DFT results

1. BaCu2Te2 in Pnma, No. 62, Sb_Te (site 1 of 2), on 1 of 16 sublattice sites: PBEsol theoretical largest Eg near the Fermi energy 0.345 eV, theoretical ε(lowest unoccupied) − ε(highest occupied) 0.000 eV
2. Zn2HfO4 in Imma, No. 74: DD-PBE0 theoretical largest Eg near the Fermi energy 4.345 eV, theoretical ε(lowest unoccupied) − ε(highest occupied) 4.345 eV
3. RbKTeF6 in P3, No. 143, neutral Xe_i, supercell of 27 atoms: HSE06 theoretical largest Eg near the Fermi energy 6.176 eV, theoretical ε(lowest unoccupied) − ε(highest occupied) 6.176 eV
4. chalcopyrite ZnSiAs2 in I-42d, No. 122, Ti_Si, Ti doping level: 12.5%: DD-r2SCANH theoretical largest Eg near the Fermi energy 1.482 eV, theoretical ε(lowest unoccupied) − ε(highest occupied) 1.482 eV [measured: undoped ZnSiAs2 (I-42d): band gap = 1.75 eV]
5. InGaZnO4 in R3m, Sn substituting for Zn, 1 in 4: r2SCAN theoretical largest Eg near the Fermi energy 1.247 eV, theoretical ε(lowest unoccupied) − ε(highest occupied) 0.470 eV [measured: undoped InGaZnO4 (R-3m): band gap = 3.5 eV (single crystal)]
6. LiNbO3-type NiTiO3, As_O, on 1 of 24 sublattice sites: DD-r2SCANH (remark: not the ground state) theoretical largest Eg near the Fermi energy 1.336 eV, theoretical ε(lowest unoccupied) − ε(highest occupied) 1.336 eV, cell spin magnetic moment 15 μB, largest atomic spin magnetic moment 1.722 μB
7. HfTi2GeO8 in Pm, No. 6, neutral Hf_Ti (site 2 of 2), supercell of 24 atoms: GW (G0W0 from r2SCAN) theoretical largest Eg near the Fermi energy 5.778 eV, theoretical ε(lowest unoccupied) − ε(highest occupied) 5.778 eV
8. CdZnS2 in Cm, No. 8: HISS theoretical largest Eg near the Fermi energy 3.036 eV, theoretical ε(lowest unoccupied) − ε(highest occupied) 3.036 eV
9. InNH5OF4 in P-1, No. 2, neutral V_H (site 2 of 5), supercell of 24 atoms: PBEsol theoretical largest Eg near the Fermi energy 3.705 eV, theoretical ε(lowest unoccupied) − ε(highest occupied) 0.921 eV
10. Mg2CdSn3O6 in P1, S substituting for O (site 2 of 3), 1 in 12: HSE06+D3(BJ) theoretical largest Eg near the Fermi energy 2.401 eV, theoretical ε(lowest unoccupied) − ε(highest occupied) 2.401 eV
11. TeSe2, sheet: HSE06 (remark: doubtful: the cell's symmetry or starting geometry may have kept it from a lower structure) theoretical largest Eg near the Fermi energy 2.038 eV, theoretical ε(lowest unoccupied) − ε(highest occupied) 2.038 eV
12. alpha-rhombohedral B, S_B (7-fold site), S doping level: 2.08%: PBEsol theoretical largest Eg near the Fermi energy 0.943 eV, theoretical ε(lowest unoccupied) − ε(highest occupied) 0.000 eV [measured: undoped B (phase not stated): band gap = 1.55 eV (298 K)]
13. SrReF6 in R-3, Nb substituting for Re, 1 in 4: DD-PBE0 (remark: doubtful) theoretical largest Eg near the Fermi energy 5.625 eV
14. chalcopyrite AgAlSe2 in I-42d, No. 122: HSE06 theoretical largest Eg near the Fermi energy 2.312 eV, theoretical ε(lowest unoccupied) − ε(highest occupied) 2.312 eV [measured: band gap = 2.55 eV (chalcopyrite)]
15. Ba3ZnN2O in P4/mmm, No. 123, Si_N, on 1 of 8 sublattice sites: HSE06 theoretical largest Eg near the Fermi energy 0.875 eV, theoretical ε(lowest unoccupied) − ε(highest occupied) 0.000 eV, cell spin magnetic moment 1 μB, largest atomic spin magnetic moment 0.197 μB
16. In2AlP3 in P21, No. 4: LDA theoretical largest Eg near the Fermi energy 1.118 eV, theoretical ε(lowest unoccupied) − ε(highest occupied) 1.118 eV
17. MgCd2HgTe4 in Amm2, No. 38, Zn_Cd, on 1 of 8 sublattice sites: HSE06 theoretical largest Eg near the Fermi energy 1.204 eV, theoretical ε(lowest unoccupied) − ε(highest occupied) 1.204 eV
18. cuprite Cu2O, Mo_Cu, on 1 of 32 sublattice sites: r2SCAN theoretical largest Eg near the Fermi energy 0.273 eV, theoretical ε(lowest unoccupied) − ε(highest occupied) 0.273 eV [measured: undoped Cu2O (cubic, Pn-3m): band gap = 2.17 eV (298 K)]
19. BaHSI in P63mc, neutral S vacancy, 32-atom cell: PBE0 theoretical largest Eg near the Fermi energy 5.188 eV, theoretical ε(lowest unoccupied) − ε(highest occupied) 5.188 eV
20. Mg2SnSiP4 in I-4, Bi substituting for Sn, 1 in 8: HSE06 theoretical largest Eg near the Fermi energy 0.907 eV, theoretical ε(lowest unoccupied) − ε(highest occupied) 0.419 eV, cell spin magnetic moment 1 μB, largest atomic spin magnetic moment 0.115 μB
21. LaYO3 in P-6m2, No. 187, N_O, on 1 of 18 sublattice sites: HSE06 theoretical largest Eg near the Fermi energy 2.512 eV, theoretical ε(lowest unoccupied) − ε(highest occupied) 2.512 eV, cell spin magnetic moment 1 μB, largest atomic spin magnetic moment 0.767 μB
22. BaSrCdAs2 in Cmc21, No. 36, S_As (6-fold site), on 1 of 12 sublattice sites: HSE06 theoretical largest Eg near the Fermi energy 1.083 eV, theoretical ε(lowest unoccupied) − ε(highest occupied) 0.000 eV
23. Cd3Hg5Te8 in Cm, No. 8, P_Te (site 6 of 8), on 1 of 16 sublattice sites: HSE06 theoretical largest Eg near the Fermi energy 0.420 eV, theoretical ε(lowest unoccupied) − ε(highest occupied) 0.000 eV
24. Ca4TiN4 in P-1, No. 2, Bi_Ti, on 1 of 4 sublattice sites: optB88-vdW (remark: doubtful) theoretical largest Eg near the Fermi energy 0.576 eV
25. MgHgSi2P4 in I-4, No. 82: DD-r2SCANH theoretical largest Eg near the Fermi energy 2.284 eV, theoretical ε(lowest unoccupied) − ε(highest occupied) 2.284 eV
26. In2SeS in Imm2, No. 44: HSE06+D3(BJ) theoretical largest Eg near the Fermi energy 1.442 eV, theoretical ε(lowest unoccupied) − ε(highest occupied) 1.442 eV
27. CdAl2SnO6 in P-3m1, No. 164: PBEsol0 theoretical largest Eg near the Fermi energy 0.979 eV, theoretical ε(lowest unoccupied) − ε(highest occupied) 0.979 eV
28. Ge3SiO8 in C2: PBEsol theoretical largest Eg near the Fermi energy 3.740 eV, theoretical ε(lowest unoccupied) − ε(highest occupied) 3.740 eV
29. Mg7ZnO8 in Cm, No. 8: HSE06 theoretical largest Eg near the Fermi energy 4.638 eV, theoretical ε(lowest unoccupied) − ε(highest occupied) 4.638 eV
30. Mg2GeO4 in Fd-3m, No. 227: HSE06 theoretical largest Eg near the Fermi energy 5.253 eV, theoretical ε(lowest unoccupied) − ε(highest occupied) 5.253 eV [measured: Mg2GeO4 (spinel, Fd-3m): optical gap = 5.1 eV (film, spectroscopic ellipsometry)]
31. SrMn2Sb2 in P-3m1: HSE06 theoretical largest Eg near the Fermi energy 0.904 eV, theoretical ε(lowest unoccupied) − ε(highest occupied) 0.904 eV, largest atomic spin magnetic moment 4.532 μB
32. tetragonal rutile SnO2, As_Sn, on 1 of 8 sublattice sites: HSE06 theoretical largest Eg near the Fermi energy 1.651 eV, theoretical ε(lowest unoccupied) − ε(highest occupied) 0.000 eV [measured: undoped SnO2 (rutile, P42/mnm): band gap = 3.6 eV (single crystal)]